## CdHg₂Zn₂Te₅(010) slab (Cm), 4.4-Å-thick slab
LDA results
ionisation energy: 5.32 eV